Simulation summary

Formula & Symmetry & System & Theory & Remark & Result & experiment \\
\hline
HfZrN2 & P4/nmm & -3.6% biaxial strain in the (110) plane & SCAN & - & density of states within about 0.4 eV of the Fermi level 0.275 states/eV per atom & - \\
TiPt$_3$S$_6$Se$_2$ & No. 156 & -2.4% biaxial strain in the (0001) plane & GFN1-xTB (tight binding) & - & density of states within about 0.4 eV of the Fermi level 0.680 states/eV per atom; energy relative to the unstrained cell 5.946 meV/atom; mean in-plane stress, positive in tension -1.963 GPa & - \\
Ta$_5$WC$_6$ & No. 65 & - & LAK & - & density of states within about 0.4 eV of the Fermi level 0.323 states/eV per atom & - \\
Cu4GeP10 & R3m & - & DFT-PBEsol & - & density of states within about 0.4 eV of the Fermi level 0.106 states/eV per atom & - \\
CPb3 & Pm & -2.4% uniaxial strain along [100] & DFT-PBE & - & density of states within about 0.4 eV of the Fermi level 0.372 states/eV per atom & - \\
Au$_3$InSn$_4$ & No. 164 & -2.25% biaxial strain in the (11-20) plane & DFT (LDA) & - & density of states within about 0.4 eV of the Fermi level 0.406 states/eV per atom; energy relative to the unstrained cell 4.818 meV/atom; mean in-plane stress, positive in tension -1.444 GPa & - \\
NiO & - & sheet & rSCAN & - & density of states within about 0.4 eV of the Fermi level 0.593 states/eV per atom; spin polarisation near the Fermi level -49.38 %; largest spin moment on one atom 1.054 μB & - \\
TiMo$_2$SnS$_8$ & No. 12 & +1.6% biaxial strain in the (001) plane, other dimensions held & DFT-r2SCAN & - & density of states within about 0.4 eV of the Fermi level 0.489 states/eV per atom; energy relative to the unstrained cell 3.736 meV/atom; mean in-plane stress, positive in tension 1.971 GPa & - \\
TaC & No. 186 & - & RPBE & - & density of states within about 0.4 eV of the Fermi level 0.379 states/eV per atom & - \\
W$_4$Mo$_3$N$_7$ & No. 187 & P-6m2 order with 21% unlike pairs & revTPSS & - & density of states within about 0.4 eV of the Fermi level 0.550 states/eV per atom & - \\
BaSr$_2$Nb$_3$O$_9$ & No. 123 & - & DFT-PBE & doubtful & density of states within about 0.4 eV of the Fermi level 0.234 states/eV per atom & - \\
TaNb3O8 & C2/m & at 10 GPa & DFT-PBEsol & - & density of states within about 0.4 eV of the Fermi level 0.422 states/eV per atom & - \\
ordered Ta$_{0.5}$Nb$_{0.5}$WAl$_6$ & No. 47 & - & BLYP & - & density of states within about 0.4 eV of the Fermi level 0.395 states/eV per atom & - \\
AgCuMn$_2$As$_2$ & No. 6 & -1.5% uniaxial strain along [100] & DFT (LDA) & - & density of states within about 0.4 eV of the Fermi level 0.442 states/eV per atom; largest spin moment on one atom 3.721 μB & - \\
Ti & Fm-3m & - & DFT-PBE & - & density of states within about 0.4 eV of the Fermi level 1.691 states/eV per atom & - \\
Re$_3$MoTe$_8$ & No. 187 & - & optB88-vdW & - & density of states within about 0.4 eV of the Fermi level 0.598 states/eV per atom & - \\
cubic Ti$_2$C & - & +1.6% biaxial strain in the (110) plane, other dimensions held & DFT (LDA) & - & density of states within about 0.4 eV of the Fermi level 0.534 states/eV per atom & - \\
HgCr2S4 & Fd-3m & -3% uniaxial strain along [001] & DFT-PBEsol & - & density of states within about 0.4 eV of the Fermi level 0.095 states/eV per atom; spin polarisation near the Fermi level 39.57 %; largest spin moment on one atom 2.642 μB; energy relative to the unstrained cell 3.140 meV/atom; uniaxial stress, positive in tension -1.712 GPa & unstrained HgCr2S4 (Fd-3m): ordered moment 2.71 μB (for Cr, 4.2 K) \\
ZrSi7C5Ge3 & Pm & - & DFT (LDA) & - & density of states within about 0.4 eV of the Fermi level 0.128 states/eV per atom & - \\
AuAg$_2$CuIn$_{12}$ & No. 25 & -0.8% biaxial strain in the (100) plane & DFT-r2SCAN & - & density of states within about 0.4 eV of the Fermi level 0.321 states/eV per atom; mean in-plane stress, positive in tension -0.556 GPa & - \\
Mg$_5$Co$_9$P$_7$ & No. 174 & +1% uniaxial strain along [0001] & DFT (LDA) & - & density of states within about 0.4 eV of the Fermi level 0.635 states/eV per atom & - \\
TaVN$_2$ & No. 187 & P-6m2 order with 33% unlike pairs & optB88-vdW & - & density of states within about 0.4 eV of the Fermi level 0.575 states/eV per atom; energy relative to the P3m1 order 24.33 meV/atom & - \\
Nb2TaGeO8 & Pmm2 & at 4 GPa & DFT-PBE & - & density of states within about 0.4 eV of the Fermi level 0.363 states/eV per atom & - \\
Zn$_3$Al$_2$Ge$_3$N$_8$ & No. 35 & at 7.5 GPa & DFT-PBEsol & doubtful & density of states within about 0.4 eV of the Fermi level 0.022 states/eV per atom & - \\